Computed values

Compound & Space group & Method & Result \\
\hline
Tl₃HBr₄ & Pmn2₁ & r2SCAN+rVV10 & mean Bader charge (Tl) 0.66 e; mean Bader charge (H) 0.29 e; mean Bader charge (Br) -0.57 e \\
C₁₂H₁₈O₇ & P1̄ & r2SCAN+rVV10 & mean Bader charge (C) 0.62 e; mean Bader charge (H) 0.05 e; mean Bader charge (O) -1.19 e \\
ZnTiNb₂O₈ & P2 & r²SCAN & mean Bader charge (Zn) 1.43 e; mean Bader charge (Ti) 2.38 e; mean Bader charge (Nb) 2.88 e; mean Bader charge (O) -1.20 e \\
RbTl₃Cl₄ & Cmmm & r2SCAN+rVV10 & mean Bader charge (Rb) 0.85 e; mean Bader charge (Tl) 0.73 e; mean Bader charge (Cl) -0.76 e \\